When a (0 0 1) slab of tetragonal NdScSi in I4/mmm, #139 is calculated with PBEsol, the specific surface energy is 0.79 J/m^2.
We ran r2SCAN on a (1 1 -1) slab of monoclinic YIn<sub>3</sub>N<sub>4</sub> in Cm, #8 and found that its specific surface energy is 1.34 J/m^2.
When a (0 0 1) slab of monoclinic Hf<sub>3</sub>CoGe<sub>3</sub> in C2/m, #12 (no spin) is calculated with r2SCAN, the specific surface energy is 1.56 J/m^2.
We ran r2SCAN+rVV10 on a (0 0 1) slab of tetragonal Mg<sub>4</sub>HgSe<sub>5</sub> in I-4m2, #119 (remark: may be polar) and found that its specific surface energy is 1.47 J/m^2.
When a (3 2 1) slab of cubic TaNb<sub>6</sub>Ga in Pm-3, #200 is calculated with r2SCAN, the specific surface energy is 2.51 J/m^2.
We ran r2SCAN on a (1 0 2) slab of tetragonal Zr<sub>4</sub>SiAs in P4/mcc, #124 and found that its specific surface energy is 1.98 J/m^2.
We ran r2SCAN on a (0 0 1) slab of tetragonal PtCuIn<sub>4</sub> in P4/mmm, #123 and found that its specific surface energy is 1.02 J/m^2.
We ran r2SCAN+rVV10 on a (1 1 0) slab of orthorhombic Hg<sub>4</sub>SeS<sub>3</sub> in Pmn2<sub>1</sub>, #31 (remark: perhaps lowered by a distortion) and found that its specific surface energy is 0.29 J/m^2.
When a (1 1 0) slab of tetragonal Ti<sub>2</sub>CN in P4/mmm, #123 is calculated with PBEsol, the specific surface energy is 1.64 J/m^2.
We ran r2SCAN+rVV10 on a (1 0 0) slab of orthorhombic La<sub>5</sub>RuSn<sub>2</sub> in Pbam, #55 and found that its specific surface energy is 0.91 J/m^2.
When a (0 0 1) slab of triclinic LuY<sub>17</sub>Bi<sub>6</sub>O<sub>36</sub> in P1, #1 is calculated with r2SCAN, the specific surface energy is 0.95 J/m^2.
We ran r2SCAN on a (1 0 1) slab of orthorhombic ZrCuSn in Pnma, #62 and found that its specific surface energy is 1.42 J/m^2.
When a (10-11) slab of trigonal La<sub>7</sub>Ti<sub>8</sub>VSb<sub>8</sub>O<sub>48</sub> in P312, #149 is calculated with r2SCAN, the specific surface energy is 0.93 J/m^2.
When a (4 1 1) slab of CaO is calculated with r2SCAN+rVV10, the specific surface energy is 1.56 J/m^2. Experimentally, CaO (Fm-3m) has a mean surface energy of 1.31 J/m² (heat of solution).
We ran r2SCAN on a (2 2 1) slab of L12 PtCu<sub>3</sub> and found that its specific surface energy is 1.82 J/m^2.
We ran r2SCAN on a (1 0 3) slab of orthorhombic ScZr<sub>2</sub>N<sub>3</sub> in Immm, #71 and found that its specific surface energy is 1.57 J/m^2.
We ran r2SCAN on the (11-26) surface of AgAsO3 in R-3 and found that its specific surface energy is 0.53 J/m^2.
When a (1 0 1) slab of monoclinic HfZr<sub>5</sub>N<sub>5</sub> in C2/m, #12 is calculated with r2SCAN, the specific surface energy is 1.65 J/m^2.
When the (100) surface of SrSiN2 in P21/c is calculated with r2SCAN, the specific surface energy is 0.67 J/m^2.
When the (101) surface of MgHf5N5 in C2/m is calculated with r2SCAN, the specific surface energy is 1.68 J/m^2.
We ran r2SCAN on the (001) surface of Cd4TeSe3 in Pmm2 and found that its specific surface energy is 0.43 J/m^2.
We ran r2SCAN on a (1 1 3) slab of tetragonal NbMn<sub>2</sub>Ni<sub>9</sub> in P4/mmm, #123 and found that its specific surface energy is 2.24 J/m^2.
We ran r2SCAN on a (1 1 0) slab of tetragonal Hf<sub>5</sub>MnRu<sub>4</sub> in P4/mmm, #123 and found that its specific surface energy is 2.32 J/m^2.
We ran r2SCAN on a (1 0 3) slab of chalcopyrite InGaP<sub>2</sub> and found that its specific surface energy is 0.97 J/m^2.